DFT results

formula	system	theory	remark	Ti 2p3/2 relative binding energy (substrate line set to zero) [eV]
bare anatase TiO2(101)	surface Ti atom (bonded to 5 O, and to F of the adsorbate; 0.8 Å below the adsorbate-free surface's top heavy atom) beside intact adsorbed HF, coverage 0.86 per nm²	HSE06 ΔSCF on r2SCAN+rVV10 geometries	its lab check passed, but had no case like this; less sure for a transition metal in a compound	-0.01